Simulation summary

Crystal  Method  Remark  Result
one Sn adatom at the triangular-microfaceted B step of the Hf(0001) surface  PBEsol  the same calculation in r2SCAN+rVV10 missed its lab check on barriers  hopping activation energy on the upper side of the step, on the terrace 0.231 eV; ledge diffusion barrier, hopping at the foot of the step 0.272 eV; step-descent barrier by hopping, from the upper step edge 0.947 eV; Ehrlich-Schwoebel (ES) barrier, hopping mechanism, as descent saddle minus terrace saddle 0.768 eV; step-descent barrier by exchange, from the upper step edge 0.145 eV; ESB for descent by exchange (descent transition state relative to terrace transition state) -0.034 eV
stepped Ag(100) surface with a single In adatom at a close-packed step  r2SCAN+rVV10  this method missed its lab check on barriers  hopping activation energy on the upper side of the step, on the terrace 0.357 eV; ledge diffusion barrier, hopping at the foot of the step 0.228 eV; step-descent barrier by hopping, from the upper step edge 0.530 eV; Ehrlich-Schwoebel (ES) barrier, hopping mechanism, as descent saddle minus terrace saddle 0.236 eV; step-descent barrier by exchange, from the upper step edge 0.365 eV; ESB for descent by exchange (descent transition state relative to terrace transition state) 0.072 eV
stepped V(110) surface with a single Sb adatom at a close-packed step  RPBE  the same calculation in r2SCAN+rVV10 missed its lab check on barriers  hopping activation energy on the upper side of the step, on the terrace 0.155 eV; ledge diffusion barrier, hopping at the foot of the step 0.366 eV; step-descent barrier by exchange, from the upper step edge 0.279 eV; ESB for descent by exchange (descent transition state relative to terrace transition state) 0.145 eV
a single Hf adatom at a B step (with a triangular microfacet) of Ti(0001)  PBEsol  the same calculation in r2SCAN+rVV10 missed its lab check on barriers; the adatom is metastable, as it's lower once it enters or rearranges the surface  hopping activation energy on the upper side of the step, on the terrace 0.010 eV; ledge diffusion barrier, hopping at the foot of the step 0.349 eV; step-descent barrier by hopping, from the upper step edge 1.532 eV; Ehrlich-Schwoebel (ES) barrier, hopping mechanism, as descent saddle minus terrace saddle 1.507 eV; step-descent barrier by exchange, from the upper step edge 0.296 eV; ESB for descent by exchange (descent transition state relative to terrace transition state) 0.271 eV
single Pt adatom at an A step (with a square microfacet) of Al(111)  r2SCAN+rVV10  this method missed its lab check on barriers; the adatom is metastable, as it's lower once it enters or rearranges the surface; it may sink or react before it hops  hopping activation energy on the upper side of the step, on the terrace 0.132 eV; ledge diffusion barrier, hopping at the foot of the step 0.685 eV
one Sb adatom at the triangular-microfaceted B step of the Cu(111) surface  RPBE  the same calculation in r2SCAN+rVV10 missed its lab check on barriers  hopping activation energy on the upper side of the step, on the terrace 0.030 eV; ledge diffusion barrier, hopping at the foot of the step 0.344 eV; step-descent barrier by hopping, from the upper step edge 0.622 eV; Ehrlich-Schwoebel (ES) barrier, hopping mechanism, as descent saddle minus terrace saddle 0.516 eV; step-descent barrier by exchange, from the upper step edge 0.019 eV; ESB for descent by exchange (descent transition state relative to terrace transition state) -0.087 eV
single Mn adatom at an A step (with a square microfacet) of Pd(111)  PBEsol  the same calculation in r2SCAN+rVV10 missed its lab check on barriers  hopping activation energy on the upper side of the step, on the terrace 0.101 eV; ledge diffusion barrier, hopping at the foot of the step 0.464 eV; step-descent barrier by hopping, from the upper step edge 0.584 eV; Ehrlich-Schwoebel (ES) barrier, hopping mechanism, as descent saddle minus terrace saddle 0.577 eV; step-descent barrier by exchange, from the upper step edge 0.301 eV; ESB for descent by exchange (descent transition state relative to terrace transition state) 0.294 eV
a single Al adatom at a B step (with a triangular microfacet) of Mg(0001)  PBEsol  the same calculation in r2SCAN+rVV10 missed its lab check on barriers; the adatom is metastable, as it's lower once it enters or rearranges the surface  hopping activation energy on the upper side of the step, on the terrace 0.021 eV; ledge diffusion barrier, hopping at the foot of the step 0.245 eV; step-descent barrier by hopping, from the upper step edge 0.401 eV; Ehrlich-Schwoebel (ES) barrier, hopping mechanism, as descent saddle minus terrace saddle 0.380 eV; step-descent barrier by exchange, from the upper step edge 0.011 eV; ESB for descent by exchange (descent transition state relative to terrace transition state) -0.010 eV
a single Cu adatom at a close-packed step of Pt(100)  PBEsol  the same calculation in r2SCAN+rVV10 missed its lab check on barriers  hopping activation energy on the upper side of the step, on the terrace 0.840 eV; ledge diffusion barrier, hopping at the foot of the step 0.609 eV; step-descent barrier by hopping, from the upper step edge 0.915 eV; Ehrlich-Schwoebel (ES) barrier, hopping mechanism, as descent saddle minus terrace saddle 0.098 eV; step-descent barrier by exchange, from the upper step edge 1.284 eV; ESB for descent by exchange (descent transition state relative to terrace transition state) 0.467 eV